DFT results

[rev-vdW-DF2//r2SCAN+rVV10] bare Cu(110) slab, reaction Hf(NMe2)4 → C8H23HfN4* + H* (by C-H scission; Hf(NMe2)4 = tetrakis(dimethylamido)hafnium) at a full inhibitor layer of aniline (bound by aniline → C6H6N* + ½ H2; 3.7 per nm²), less one molecule per cell,, 1.08 nm² cell (remark: not checked against measurements): TS energy relative to separated reactants = -0.53 eV, barrier height measured from the adsorbed state = 0.60 eV, ΔE_rxn (separated reactants → adsorbed products) = -0.56 eV
[optB88-vdW//r2SCAN+rVV10] bare Ru(10-10) slab, reaction Hf(NMe2)4 → Hf(NMe2)3* + NMe2* (Hf(NMe2)4 = tetrakis(dimethylamido)hafnium) at a full inhibitor layer of aniline (bound by aniline → C6H6N* + ½ H2; 3.3 per nm²), 0.92 nm² cell (remark: not checked against measurements; its electronic state is in doubt; r2SCAN+rVV10's magnetism here may be an artefact; the inhibitors move aside, over an unknown barrier): TS energy relative to separated reactants = 1.72 eV, ΔE‡ shift of the TS level by the inhibitor (inhibited − uninhibited, best site on each) = 5.22 eV, ΔE_rxn (separated reactants → adsorbed products) = 0.98 eV